Simulation summary

Calculations on the neutral V_Sb defect in HSbS2 [#2] (relative to the pure elements, supercell of 32 atoms) with DFT (LDA) (remark: doubtful: it includes the strain energy of another functional's geometry) yield a formation enthalpy of 3.05 eV.
Calculations on MgNi2Te3 [#182] with MVS yield a DOS within ~0.4 eV of EF of 0.562 states/eV per atom.
Calculations on the (11-20) surface of Hg2Zn3SeTe4 [R3m] (4.4 Å film) with DFT-HSE06 yield a surface energy per unit area of 0.15 J m-2.
Calculations on the KAg3Te2(110) surface [#12] (4.3 Å thick film) with DFT-PBEsol yield a surface energy per unit area of 0.35 J m-2.
Calculations on ScSbSeTe2 [#12] with HSE06+D3 yield a calculated Eg (direct) of 1.454 eV and a hole effective mass (harmonic mean over directions) of 0.397 m_e.
Calculations on Bi substituting for Cd (site 2 of 2) in Cd3HgTe4 [I-42m] (1 in 15) with DFT-HSE06 (remark: doubtful) yield an energy of substitution of 2.24 eV.
Calculations on the (100) surface of YPd5Al2 [I4/mmm] (8.2 Å film) with BEEF-vdW yield a calculated bandgap energy of 0.00 eV.
With DFT-HSE06, we obtain for the InGa3Al2N6(100) surface [#5] (4.8 Å thick film) a calculated Eg (direct) of 2.405 eV.
With DFT-r2SCAN, we obtain for Lu4Te3O4 [#12] a mass density of 8.767 g/cm3, a mean nearest-neighbor separation of 2.376 Å, a cell length a of 5.833 Å, a b lattice parameter of 12.93 Å, a lattice constant c of 5.831 Å and a β angle of the conventional unit cell of 98.93 deg.
With DFT-r2SCAN, we obtain for the (001) surface of Ti3Zn2O [P4132] (8.4 Å film) a surface energy per unit area of 2.12 J m-2.
With rVV10, we obtain for a 2D sheet of Sr2SnI6 [#12] (2L) a conduction-band effective mass of 0.50 m_e.
Calculations on a neutral F interstitial in Ga5AlAs3Sb3 [Cm] (36-atom cell) with DFT-HSE06 yield a calculated widest band gap in the vicinity of the Fermi level of 0.890 eV and a calculated energy gap between occupied and unoccupied states of 0.000 eV.
Calculations on the Cd_In defect in YTl2InBr6 [#146] (1 of 4 replaced) with DFT (LDA) (remark: doubtful: it includes the strain energy of another functional's geometry) yield an energy of substitution of 1.10 eV.
Calculations on the LaPt3Sb(100) surface [#107] (6.2 Å thick film) with DFT-r2SCAN yield a vacuum work function of 3.80 eV.
With DFT-r2SCAN, we obtain for La3Zn2Ga [#123] a cell length a of 3.740 Å and a lattice constant c of 11.39 Å.
With DFT-r2SCAN, we obtain for the MoFePtNi(100) surface [#119] (7.2 Å thick film) (remark: doubtful) a surface energy per unit area of 2.55 J m-2.